Computed values

According to PBEsol, LiCa2AgF6 (space group R3, No. 146) has a shear modulus (Hill average) of 19.35 GPa, a Young's modulus (Hill average) of 52.21 GPa, an elastic constant C11 of 92.94 GPa, an elastic constant C12 of 53.65 GPa and an elastic constant C13 of 43.71 GPa. According to PET-OMat-S (machine-learned potential), SrCa2TeSe2 (space group Cm) has a shear modulus (Hill average) of 26.47 GPa, a Young's modulus (Hill average) of 65.30 GPa, a highest zone-centre vibration of the computed cell of 235.3 cm⁻¹, an energy of mixing from SrCa2Te3 and SrCa2Se3 in the P-3m1 structure of 21.51 meV/atom, a Poisson's ratio (Hill average) of 0.234 and a longitudinal speed of sound in a polycrystal of 4.281 km/s. According to MACE-MPA-0 (machine-learned potential), Ag3SbTe4 (space group C2/m, No. 12) has a shear modulus (Hill average) of 10.35 GPa, a Young's modulus (Hill average) of 28.56 GPa, a Poisson's ratio (Hill average) of 0.379, a longitudinal speed of sound in a polycrystal of 2.714 km/s, a transverse speed of sound in a polycrystal of 1.197 km/s and an elastic Debye temperature of 133.3 K. At the rev-vdW-DF2 level, CdInGaSnAs4 (space group I-4, No. 82) shows a shear modulus (Hill average) of 14.35 GPa, a Young's modulus (Hill average) of 39.34 GPa, a highest zone-centre vibration of the computed cell of 227.5 cm⁻¹, an energy of mixing from CdIn2SnAs4 and CdGa2SnAs4 in the I-42m structure of -2.281 meV/atom, a Poisson's ratio (Hill average) of 0.371 and a longitudinal speed of sound in a polycrystal of 3.641 km/s. According to HSE06, BaCaAu2Sb2 (space group P-3m1) has a shear modulus (Hill average) of 30.96 GPa, a Young's modulus (Hill average) of 77.54 GPa, an elastic constant C11 of 131.2 GPa, an elastic constant C12 of 50.51 GPa, an elastic constant C13 of 22.91 GPa and an elastic constant C33 of 60.29 GPa. At the MACE-MPA-0 (machine-learned potential) level, Co2PdSn4 (space group R-3m, No. 166) shows a shear modulus (Hill average) of 39.30 GPa, a Young's modulus (Hill average) of 104.1 GPa, an elastic constant C11 of 140.2 GPa, an elastic constant C12 of 79.16 GPa, an elastic constant C13 of 75.40 GPa and an elastic constant C33 of 150.9 GPa. At the SevenNet-l3i5 (machine-learned potential) level, TiVW (space group I4mm, No. 107) shows a shear modulus (Hill average) of 38.12 GPa, a Young's modulus (Hill average) of 105.9 GPa, an elastic constant C11 of 236.5 GPa, an elastic constant C12 of 137.3 GPa, an elastic constant C13 of 125.6 GPa and an elastic constant C33 of 191.7 GPa. At the PBEsol level, Sc2CS (space group R3m, No. 160) shows a shear modulus (Hill average) of 83.16 GPa, a Young's modulus (Hill average) of 206.2 GPa, an elastic constant C11 of 251.3 GPa, an elastic constant C12 of 77.10 GPa, an elastic constant C13 of 63.09 GPa and an elastic constant C33 of 281.1 GPa. According to PET-OMAD-S (machine-learned potential), SnPbSi2O8 (space group Cmmm, No. 65) has a shear modulus (Hill average) of 105.3 GPa, a Young's modulus (Hill average) of 272.1 GPa, a Poisson's ratio (Hill average) of 0.292, a longitudinal speed of sound in a polycrystal of 7.256 km/s, a transverse speed of sound in a polycrystal of 3.933 km/s and an elastic Debye temperature of 599.2 K. According to PBEsol, monoclinic AlGaO3 (space group C2/m) has a shear modulus (Hill average) of 84.80 GPa, a Young's modulus (Hill average) of 220.1 GPa, a highest zone-centre vibration of the computed cell of 782.4 cm⁻¹, an energy of mixing from Ga2O3 and Al2O3 in the C2/m structure of 24.61 meV/atom, a Poisson's ratio (Hill average) of 0.297 and a longitudinal speed of sound in a polycrystal of 7.863 km/s. According to MACE-MPA-0 (machine-learned potential), Cu4Co4Pt2MnNi (space group I4/mmm, No. 139) has a shear modulus (Hill average) of 80.82 GPa, a Young's modulus (Hill average) of 208.5 GPa, a highest zone-centre vibration of the computed cell of 241.4 cm⁻¹, an energy of mixing from Cu2Co2PtNi and Cu2Co2PtMn in the P4/mmm structure of -39.71 meV/atom, a Poisson's ratio (Hill average) of 0.290 and a longitudinal speed of sound in a polycrystal of 5.000 km/s. According to PET-MAD-S 1.6 (machine-learned potential), TaTiPd2Cu2Al2 (space group P-4m2, No. 115) has a shear modulus (Hill average) of 51.83 GPa, a Young's modulus (Hill average) of 140.4 GPa, an elastic constant C11 of 252.4 GPa, an elastic constant C12 of 82.22 GPa, an elastic constant C13 of 145.5 GPa and an elastic constant C33 of 198.4 GPa. At the PET-OMat-S (machine-learned potential) level, Ti3Pt2Ga (space group P4/mmm, No. 123) shows a shear modulus (Hill average) of 76.39 GPa, a Young's modulus (Hill average) of 197.1 GPa, an elastic constant C11 of 253.8 GPa, an elastic constant C12 of 97.42 GPa, an elastic constant C13 of 118.4 GPa and an elastic constant C33 of 233.6 GPa. At the SevenNet-l3i5 (machine-learned potential) level, AgLiHgSiTe4 (space group I-4, No. 82) shows a shear modulus (Hill average) of 11.62 GPa, a Young's modulus (Hill average) of 30.85 GPa, an elastic constant C11 of 43.35 GPa, an elastic constant C12 of 25.72 GPa, an elastic constant C13 of 24.36 GPa and an elastic constant C33 of 35.28 GPa. According to PET-OMAD-S (machine-learned potential), Cd2MgSeTe2 (space group C2, No. 5) has a shear modulus (Hill average) of 18.79 GPa, a Young's modulus (Hill average) of 49.61 GPa, a Poisson's ratio (Hill average) of 0.320, a longitudinal speed of sound in a polycrystal of 3.451 km/s, a transverse speed of sound in a polycrystal of 1.775 km/s and an elastic Debye temperature of 197.1 K. According to PET-OMat-S (machine-learned potential), Y2Pt2Ni (space group Immm, No. 71) has a shear modulus (Hill average) of 35.23 GPa, a Young's modulus (Hill average) of 96.36 GPa, a Poisson's ratio (Hill average) of 0.368, a longitudinal speed of sound in a polycrystal of 4.016 km/s, a transverse speed of sound in a polycrystal of 1.838 km/s and an elastic Debye temperature of 227.3 K. According to PBEsol, K2TlCl3 (space group Immm, No. 71) has a shear modulus (Hill average) of 9.17 GPa, a Young's modulus (Hill average) of 23.87 GPa, a Poisson's ratio (Hill average) of 0.301, a longitudinal speed of sound in a polycrystal of 3.040 km/s and a transverse speed of sound in a polycrystal of 1.622 km/s. At the EAM (force field) level, TaNi4 (space group I4/m, No. 87) shows a shear modulus (Hill average) of 84.10 GPa, a Young's modulus (Hill average) of 222.3 GPa, an elastic constant C11 of 294.3 GPa, an elastic constant C12 of 141.5 GPa, an elastic constant C13 of 178.0 GPa and an elastic constant C33 of 293.1 GPa. At the PBEsol level, In4Ga2AlAsSb6 (space group Cm, No. 8) shows a shear modulus (Hill average) of 24.76 GPa, a Young's modulus (Hill average) of 63.35 GPa, a highest zone-centre vibration of the computed cell of 303.2 cm⁻¹, an energy of mixing from Ga6AlAsSb6 and In6AlAsSb6 in the Imm2 structure of 5.413 meV/atom, a Poisson's ratio (Hill average) of 0.279 and a Vickers hardness (empirical estimate) of 3.739 GPa. At the PET-OMAD-S (machine-learned potential) level, Cd3ZnSeTe3 (space group Pmm2, No. 25) shows a shear modulus (Hill average) of 15.54 GPa, a Young's modulus (Hill average) of 41.72 GPa, a Poisson's ratio (Hill average) of 0.342, a longitudinal speed of sound in a polycrystal of 3.349 km/s, a transverse speed of sound in a polycrystal of 1.640 km/s and an elastic Debye temperature of 174.5 K. According to PBEsol, In5P2As3 (space group I-4m2, No. 119) has a shear modulus (Hill average) of 28.41 GPa, a Young's modulus (Hill average) of 73.56 GPa, an elastic constant C11 of 103.8 GPa, an elastic constant C12 of 28.24 GPa, an elastic constant C13 of 47.22 GPa and an elastic constant C33 of 83.92 GPa. According to SevenNet-0 (machine-learned potential), Zr4ZnInN2 (space group P-6m2) has a shear modulus (Hill average) of 42.20 GPa, a Young's modulus (Hill average) of 114.1 GPa, an elastic constant C11 of 183.6 GPa, an elastic constant C12 of 94.06 GPa, an elastic constant C13 of 109.1 GPa and an elastic constant C33 of 168.1 GPa. According to PET-OMat-S (machine-learned potential), Ti2GaN (space group R-3m, No. 166) has a shear modulus (Hill average) of 83.51 GPa, a Young's modulus (Hill average) of 209.3 GPa, an elastic constant C11 of 259.8 GPa, an elastic constant C12 of 70.33 GPa, an elastic constant C13 of 84.11 GPa and an elastic constant C33 of 277.6 GPa. At the PET-OMat-S+D3(BJ) (machine-learned potential) level, AsCl2Br (space group P1) shows a shear modulus (Hill average) of 3.44 GPa, a Young's modulus (Hill average) of 8.76 GPa and a Poisson's ratio (Hill average) of 0.273. At the LDA level, Y4Se3S (space group Pm-3m, No. 221) shows a shear modulus (Hill average) of 41.13 GPa, a Young's modulus (Hill average) of 108.4 GPa, an elastic constant C11 of 245.8 GPa, an elastic constant C12 of 25.96 GPa, an elastic constant C44 of 18.23 GPa and a Poisson's ratio (Hill average) of 0.318. At the PET-OMAD-S (machine-learned potential) level, Ga4P2AsSb (space group I-4, No. 82) shows a shear modulus (Hill average) of 41.08 GPa, a Young's modulus (Hill average) of 102.1 GPa, an elastic constant C11 of 103.9 GPa, an elastic constant C12 of 46.49 GPa, an elastic constant C13 of 47.91 GPa and an elastic constant C33 of 102.0 GPa. According to PBEsol, Hg3S2Te (space group I-4m2, No. 119) has a shear modulus (Hill average) of 13.33 GPa, a Young's modulus (Hill average) of 36.87 GPa, an elastic constant C11 of 80.20 GPa, an elastic constant C12 of 32.90 GPa, an elastic constant C13 of 46.79 GPa and an elastic constant C33 of 60.80 GPa. At the MACE-MPA-0 (machine-learned potential) level, Ca2LaTaO6 (space group R-3, No. 148) shows a shear modulus (Hill average) of 60.37 GPa, a Young's modulus (Hill average) of 155.8 GPa, an elastic constant C11 of 230.1 GPa, an elastic constant C12 of 102.0 GPa, an elastic constant C13 of 69.34 GPa and an elastic constant C33 of 185.3 GPa. At the SevenNet-l3i5 (machine-learned potential) level, Ca2IrPtN2 (space group Pmmm) shows a shear modulus (Hill average) of 34.03 GPa, a Young's modulus (Hill average) of 90.73 GPa, a Poisson's ratio (Hill average) of 0.333, a longitudinal speed of sound in a polycrystal of 4.065 km/s, a transverse speed of sound in a polycrystal of 2.035 km/s and an elastic Debye temperature of 265.9 K. According to r²SCAN, Mg3CdO4 (space group Pmmm, No. 47) has a shear modulus (Hill average) of 99.10 GPa, a Young's modulus (Hill average) of 247.1 GPa, a Poisson's ratio (Hill average) of 0.246, a longitudinal speed of sound in a polycrystal of 7.694 km/s and a transverse speed of sound in a polycrystal of 4.463 km/s. At the PBEsol level, wurtzite AlN (space group P6_3mc, No. 186) shows a shear modulus (Hill average) of 119.7 GPa, a Young's modulus (Hill average) of 299.9 GPa, an elastic constant C11 of 381.2 GPa, an elastic constant C12 of 137.8 GPa, an elastic constant C13 of 107.5 GPa and an elastic constant C33 of 355.5 GPa. Experimentally, it has a shear modulus of 130 GPa, a Young's modulus of 345 GPa (hexagonal), a C11 of 410 GPa (wurtzite, 300 K), a C12 of 140 GPa (wurtzite, 300 K), a C13 of 100 GPa and a C33 of 395 GPa (wurtzite). At the SevenNet-0 (machine-learned potential) level, MnCo2S4 (space group P-1) (remark: not the ground state) shows a shear modulus (Hill average) of 36.92 GPa, a Young's modulus (Hill average) of 92.80 GPa, a highest zone-centre vibration of the computed cell of 375.9 cm⁻¹, a Poisson's ratio (Hill average) of 0.257, a longitudinal speed of sound in a polycrystal of 4.706 km/s and a transverse speed of sound in a polycrystal of 2.691 km/s.